Calculated properties

Compound; Case; Method; Remark; Result
adatom of aluminum on the Al-terminated (111) facet of RhAl in the CsCl structure; most stable bulk-truncated termination; PBEsol; "not checked against measurements; this ideal face wouldn't be stable in equilibrium"; E_f^eff at 300 °C (relative to stoichiometric bulk) 0.15 eV
gaseous Mo(CO)2(NO); name: dicarbonyl(nitrosyl)molybdenum; binary-encounter-Bethe (BEB) theory on Hartree-Fock orbitals with an ωB97M-V threshold; "not checked against measurements; its ionization threshold is unsure; Hartree-Fock's electronic state may differ from DFT's"; "electron-impact TICS at 8 eV 0.120 Å²; electron-impact TICS at 10 eV 0.462 Å²; electron-impact TICS at 12 eV 1.23 Å²; electron-impact TICS at 15 eV 2.33 Å²; electron-impact TICS at 20 eV 4.41 Å²; electron-impact TICS at 30 eV 8.27 Å²"
vitreous HfO2; one H2 molecule, at the bottleneck of one simulation cell, within a ring of 5 Hf and 5 O, centered 0.88 Å from the nearest atom of the unperturbed glass, shortest contact H···O 1.74 Å; PBE0-D3(BJ) on r²SCAN+rVV10 geometries; "not checked against measurements; a learned potential made the glass; bonds of the glass change; for the intact gas, which may also react with the glass"; "permeation barrier (highest point on the lowest-barrier path through the glass, relative to the free gas) 1.10 eV; diffusion energy barrier ΔE_diff (top of the easiest pathway through the glass, with the lowest-energy site as zero) 0.97 eV"
SiH3(NMe2) adsorbed on bare amorphous InGaZnO4; adsorbed without dissociation, 0.86/nm²; r²SCAN+rVV10; "one small patch, and a learned potential made the glass; at best metastable, as a reacted form is lower in r2SCAN+rVV10"; "shortest N-Zn bond length between adsorbate and surface 2.00 Å; shortest Si-O bond length between adsorbate and surface 1.80 Å; largest adsorption-induced change in Si-N bond length 0.216 Å; largest adsorption-induced change in Si-H bond length 0.132 Å; largest adsorption-induced change in C-N bond length 0.032 Å"